Within DFT-HSE06, an N vacancy near the interface of SiO2 on Si3N4 (model 2) (0.0 Å deep in a-Si3N4, measured from interface 1) (remark: one site in one model; a metastable level; the defect moves or rebonds away from this site; includes a wider rearrangement of the stack; its rebonding leaves an atom further out short of a bond; an unsure charge correction; this method missed its lab check) is found to have a thermodynamic charge-state transition energy (+3/+2) measured from the valence band top of amorphous Si3N4 of 1.29 eV.